Formula, Case, Method, Remark, Result
"amorphous mixed oxide of indium, gallium and zinc in the atomic proportions 2:1:1", "O atom (bonded to 2 In, 1 Ga and 1 Zn at 1.88 to 2.29 Å), defect-free, melt-quenched sample 2", DFT (r2SCAN), such values missed their lab check; a learned potential made the glass, ¹⁷O quadrupolar coupling constant C_Q 2.86 MHz; electric field gradient asymmetry parameter 0.57
amorphous In₂O₃, "O atom (bonded to 3 In at 2.05 to 2.12 Å), defect-free, melt-quenched sample 2", r²SCAN with semicore states, such values missed their lab check; a learned potential made the glass, ¹⁷O quadrupolar coupling constant C_Q 5.15 MHz
"amorphous mixed oxide of indium, gallium and zinc in the atomic proportions 1:3:2", "O atom (bonded to 1 In and 2 Ga at 1.86 to 2.24 Å), defect-free, melt-quenched sample 7", DFT (r2SCAN), such values missed their lab check; a learned potential made the glass, ¹⁷O quadrupolar coupling constant C_Q 6.20 MHz; electric field gradient asymmetry parameter 0.30
"amorphous mixed oxide of indium, gallium and zinc in the atomic proportions 4:2:3", "O atom (bonded to 1 In and 3 Zn; 2.56 Å from the defect) at an O vacancy holding two H (charge 0; as two H on metals; the missing O was bonded to 3 In; nearest metals In at 1.9 Å, In at 2.2 Å, In at 2.3 Å, Zn at 2.9 Å and Zn at 3.2 Å)", HSE06 on r²SCAN geometries, such values missed their lab check; a learned potential made the glass, ¹⁷O quadrupolar coupling constant C_Q -2.44 MHz
"amorphous mixed oxide of indium, gallium and zinc in the atomic proportions 5:1:6", "O atom (bonded to 1 In and 3 Zn; 3.56 Å from the defect) at an O vacancy holding two H (charge 0; as two H on metals; the missing O was bonded to 2 In and 1 Ga; nearest metals Ga at 1.8 Å, In at 2.1 Å, Zn at 3.0 Å, In at 3.2 Å and Zn at 3.4 Å)", DFT (r2SCAN), such values missed their lab check; a learned potential made the glass; includes a lasting rearrangement of the glass, ¹⁷O quadrupolar coupling constant C_Q 1.72 MHz; electric field gradient asymmetry parameter 0.82
amorphous InGaO_x (In/Ga = 1/1), "O atom (bonded to 3 In and 1 Ga at 1.93 to 2.39 Å), defect-free, melt-quenched sample 2", r²SCAN with semicore states, such values missed their lab check; a learned potential made the glass, ¹⁷O quadrupolar coupling constant C_Q -1.37 MHz
amorphous InGaZnO₄ generated with a cooling rate of 270 K/ps, "O atom (bonded to 4 In; to 3 In without the defect; 2.78 Å from the defect) at an O vacancy holding two H (charge 0; as two H on metals; the missing O was bonded to 1 In, 1 Ga and 2 Zn; nearest metals Ga at 1.8 Å, Zn at 2.0 Å, In at 2.2 Å, Zn at 2.3 Å and In at 3.6 Å)", LAK on r²SCAN geometries, such values missed their lab check; a learned potential made the glass, ¹⁷O quadrupolar coupling constant C_Q 2.90 MHz
amorphous InZnO_x (In/Zn = 5/1), "O atom (bonded to 3 In at 2.02 to 2.13 Å), defect-free, melt-quenched sample 2", HSE06 on r²SCAN geometries, such values missed their lab check; a learned potential made the glass, ¹⁷O quadrupolar coupling constant C_Q 4.61 MHz
amorphous Ga₂O₃, "O atom (bonded to 3 Ga; 3.66 Å from the defect) at interstitial H (charge -1; as H on metal; nearest metals Ga at 1.5 Å, Ga at 2.7 Å, Ga at 2.9 Å, Ga at 3.1 Å and Ga at 3.4 Å)", DFT (r2SCAN), such values missed their lab check; a learned potential made the glass; usually not the lowest form at this charge, ¹⁷O quadrupolar coupling constant C_Q 4.91 MHz; electric field gradient asymmetry parameter 0.55
"amorphous mixed oxide of indium, gallium and zinc in the atomic proportions 2:2:1", "O atom (bonded to 2 In and 1 Ga; 3.82 Å from the defect) at interstitial H (charge -1; as a hydroxyl; nearest metals Ga at 2.3 Å, Ga at 2.8 Å, In at 2.9 Å, Zn at 2.9 Å and In at 3.3 Å)", HSE06 on r²SCAN geometries, "such values missed their lab check; a learned potential made the glass; metals trap two of the electrons, and in HSE06 such forms are almost never as stable as charge +1; includes a lasting rearrangement of the glass", ¹⁷O quadrupolar coupling constant C_Q 5.63 MHz
amorphous In-Ga-Zn oxide (In:Ga:Zn = 3:2:1), "O atom (bonded to 2 In and 1 Ga; 3.95 Å from the defect) at interstitial H (charge -1; as H on metal; nearest metals Zn at 1.8 Å, In at 1.9 Å, Ga at 2.9 Å, Zn at 3.1 Å and In at 3.1 Å)", HSE06 on r²SCAN geometries, such values missed their lab check; a learned potential made the glass; usually not the lowest form at this charge, ¹⁷O quadrupolar coupling constant C_Q 6.13 MHz
"amorphous mixed oxide of indium, gallium and zinc in the atomic proportions 2:1:2", "O atom (bonded to 3 In; 2.81 Å from the defect) at an O vacancy holding one H (charge +1; as H on metal; the missing O was bonded to 3 In and 1 Ga; nearest metals Ga at 1.9 Å, In at 2.2 Å, In at 2.4 Å, In at 2.5 Å and Ga at 3.4 Å)", DFT (r2SCAN), such values missed their lab check; a learned potential made the glass, ¹⁷O quadrupolar coupling constant C_Q -4.18 MHz; electric field gradient asymmetry parameter 0.73